formula & space group & case & method & remark & result \\
\hline
Y$_{2}$VIrRh$_{2}$ & C2/m & - & LAK & doubtful: it includes the strain energy of another functional's geometry & alloy formation enthalpy from the R-3m parent compounds Y$_{2}$VIr$_{3}$ and Y$_{2}$VRh$_{3}$ -7.775 meV/atom \\
TaNb$_{7}$Ru & Imm2 & - & PBEsol & - & E$_{form}$ -0.11 eV/atom \\
Y$_{2}$PdGa$_{7}$ & P4mm & - & PBEsol & - & a-axis length 4.146 angstrom; unit cell dimension c 10.74 angstrom \\
V$_{2}$O$_{5}$ & P2$_{1}$/c & N substituting for O (N$_\text{O}$) (site 3 of 3), N doping level: 5% & rVV10 & - & a-axis length 5.120 angstrom; b lattice parameter 5.546 angstrom; unit cell dimension c 8.052 angstrom; average of the 2 shortest interatomic distances from the doping site 1.818 angstrom; per-atom volume change ΔV/V$_{0}$ 1.806 % \\